Relaxed structures from a DFT study of the reaction Cl* + H* → HCl(g) (recombinative desorption) at two bonded surface atoms (In-Cl and N-H) on otherwise clean InN(11-20)

They can include metastable forms and reference structures, such as a clean host or a free molecule. Learned potentials proposed many of the starting structures, and made any amorphous part.

A slab (ClH17In40N40), relaxed in r2SCAN+rVV10 with the first 32 atoms held:
98
Lattice="12.2549 0 0 0 11.4112 0 0 0 25" pbc="T T F"
H 4.277 2.294 6
H 10.405 2.294 6
H 1.85 5.147 6
H 7.978 5.147 6
H 4.277 8 6
H 10.405 8 6
H 1.85 10.852 6
H 7.978 10.852 6
H 1.5 2.487 6.607
H 7.627 2.487 6.607
H 4.628 5.34 6.607
H 10.755 5.34 6.607
H 1.5 8.193 6.607
H 7.627 8.193 6.607
H 4.628 11.046 6.607
H 10.755 11.046 6.607
In 1.021 0 7.436
In 7.149 0 7.436
N 1.021 2.165 7.436
N 7.149 2.165 7.436
In 5.106 2.853 7.436
In 11.234 2.853 7.436
N 5.106 5.018 7.436
N 11.234 5.018 7.436
In 1.021 5.706 7.436
In 7.149 5.706 7.436
N 1.021 7.87 7.436
N 7.149 7.87 7.436
In 5.106 8.558 7.436
In 11.234 8.558 7.436
N 5.106 10.723 7.436
N 11.234 10.723 7.436
In 4.055 0.038 9.192
In 10.183 0.038 9.193
N 4.111 2.201 9.231
N 10.24 2.201 9.231
In 2.069 2.894 9.195
In 8.2 2.897 9.194
N 2.017 5.057 9.232
N 8.132 5.058 9.243
In 4.06 5.744 9.195
In 10.176 5.742 9.193
N 4.109 7.904 9.23
N 10.24 7.905 9.228
In 2.068 8.596 9.196
In 8.199 8.594 9.191
N 2.015 10.759 9.23
N 8.143 10.758 9.226
In 0.999 0.05 10.975
In 7.138 0.046 10.974
N 1.047 2.218 10.967
N 7.18 2.213 10.968
In 5.134 2.888 10.972
In 11.25 2.895 10.982
N 5.092 5.055 10.971
N 11.202 5.062 10.963
In 0.992 5.752 10.977
In 7.14 5.753 11.019
N 1.04 7.919 10.965
N 7.165 7.915 10.95
In 5.128 8.614 10.968
In 11.244 8.602 10.979
N 5.083 10.781 10.965
N 11.21 10.77 10.963
In 4.062 5.771 12.722
N 4.077 7.912 12.745
N 8.18 10.729 12.735
In 4.063 0.041 12.782
In 10.196 0.032 12.784
N 4.085 2.216 12.765
N 10.226 2.194 12.768
In 2.048 2.897 12.79
In 8.203 2.898 12.788
N 2.047 5.057 12.758
N 8.127 5.056 12.806
In 10.173 5.729 12.78
N 10.216 7.891 12.758
In 2.05 8.612 12.781
In 8.178 8.567 12.776
N 2.033 10.771 12.759
In 6.982 0.103 14.312
In 0.835 0.174 14.341
In 5.32 2.931 14.334
In 0.827 5.891 14.311
In 5.293 8.722 14.309
In 11.403 8.72 14.337
In 11.402 3.025 14.358
N 7.199 2.141 14.51
N 5.138 5.041 14.464
N 11.201 5.065 14.522
N 1.065 7.925 14.546
N 7.168 7.913 14.517
N 5.054 10.762 14.539
N 11.193 10.761 14.544
N 1.059 2.214 14.555
In 7.218 5.832 14.624
H 4.659 5.313 15.325
Cl 7.982 4.864 16.646
